Computed values

HSE predicts that hexagonal Ca2Pd6Sb3 in P-62m, hexagonal has a theoretical Eg of 0.0 eV.

HSE gives the (1 0 0) surface of tetragonal BaZnBiSb in I4/mmm, tetragonal (slab thickness = 4.5 Å) a theoretical Eg of 0.7 eV.

HSE gives the (1 0 0) surface of tetragonal Fe3S in I-4, tetragonal (slab thickness = 8.9 Å) a theoretical Eg of 0.0 eV.

r2SCANh predicts that monoclinic ordered Bi2S0.5Te2.5 in Cm, monoclinic has a theoretical Eg of 1.0 eV.

HSEsol gives the (1 0 0) surface of tetragonal Mn2Hg5 in P4/mbm, tetragonal (slab thickness = 4.9 Å) a theoretical Eg of 0.0 eV.

HSE gives the (1 0 0) surface of tetragonal Hf2Co2In in P4/mbm, tetragonal (slab thickness = 3.5 Å) a theoretical Eg of 0.0 eV.

GGA-PBEsol gives the (1 0 1) surface of tetragonal RhCo2Ni2Al5 in P4/mmm, tetragonal (slab thickness = 5.6 Å) a theoretical Eg of 0.0 eV.

GGA-PBEsol gives the (11-20) surface of trigonal In2GaNSb2 in P3m1, trigonal (slab thickness = 4.1 Å) a theoretical Eg of 1.4 eV.

HSE06+D3 predicts that a 2D form of orthorhombic ordered W0.5Mo0.5S0.5Se1.5 in Pmc21, orthorhombic (2-layer) has a theoretical Eg of 1.8 eV.

revPBE0 predicts that tetragonal Cs2MgCl4 in I4/mmm, tetragonal has a theoretical Eg of 6.9 eV.

HSE gives the (100) surface of TaNO in I41md (7.8 Å film) a theoretical Eg of 3.1 eV. In experiments on bulk TaNO (P21/c), the band gap is 2.5 eV (approximate value).

HSE predicts that the (1 0 0) surface of monoclinic In6P5As in C2, monoclinic (slab thickness = 12.5 Å) has a theoretical Eg of 1.6 eV.

HSE12s predicts that orthorhombic InGa3AsBi3 in Amm2, orthorhombic has a theoretical Eg of 0.0 eV.

LDA predicts that the (11-20) surface of rhombohedral ordered Ga0.6Al0.4P0.8Sb0.2 in R3m, rhombohedral (slab thickness = 7.9 Å) has a theoretical Eg of 0.9 eV.

HSE predicts that the (110) surface of Ti6C3N2 in C2/m (8.7 Å film) has a theoretical Eg of 0.0 eV.

WC gives Mo3WPt4 in Fmm2 a theoretical Eg of 0.0 eV.

GGA-PBEsol gives cubic MgScGa in F-43m, cubic a theoretical Eg of 0.0 eV.

HSE gives orthorhombic dicalcium manganate in Pbam, orthorhombic a theoretical Eg of 2.8 eV.

HSE gives monoclinic Ca3HfSn2N6 in C2/m, monoclinic a theoretical Eg of 2.7 eV.

HSE12s gives the (010) surface of La2NiPtO6 in P21/c (5.7 Å film) a theoretical Eg of 1.4 eV.

optB88-vdW predicts that tetragonal Rb2WClBr5 in I4mm, tetragonal has a theoretical Eg of 0.0 eV.

GGA-PBEsol predicts that the (010) surface of TiTaO4 in P2/c (5.6 Å film) has a theoretical Eg of 0.0 eV.

GGA-PBEsol predicts that tetragonal MnGe4Se5 in I4, tetragonal (remark: doubtful: the gap is so narrow that the bands may be crossed or inverted) has a theoretical Eg of 0.1 eV.

r2SCAN+rVV10 predicts that the (1 1 1) surface of cubic RhNi3 in Pm-3m, cubic (slab thickness = 8.2 Å) has a theoretical Eg of 0.0 eV.

HSE predicts that the (1 0 0) surface of orthorhombic ordered GaP0.2Sb0.8 in Imm2, orthorhombic (slab thickness = 8.5 Å) has a theoretical Eg of 1.3 eV.

HSE gives Be4CdTe5 in I-4m2 a theoretical Eg of 2.5 eV.

GGA-PBEsol gives orthorhombic ordered KNa1.5Li0.5NiO2 in C222, orthorhombic a theoretical Eg of 0.0 eV.

GGA-PBEsol gives the (0 0 1) surface of cubic NaMoF6 in Fm-3m, cubic (slab thickness = 8.4 Å) a theoretical Eg of 0.0 eV.

r²SCAN predicts that orthorhombic TaWCo6 in Pmm2, orthorhombic has a theoretical Eg of 0.0 eV.

BEEF-vdW predicts that the (10-10) surface of hexagonal Sc6ZnTe2 in P-62m, hexagonal (slab thickness = 13.3 Å) has a theoretical Eg of 0.0 eV.

SCAN+rVV10 predicts that monoclinic SrMg5Se5S in Cm, monoclinic has a theoretical Eg of 2.8 eV.

HSE predicts that the (1 0 0) surface of monoclinic TlCuBiCl6 in C2, monoclinic (slab thickness = 10.4 Å) has a theoretical Eg of 2.1 eV.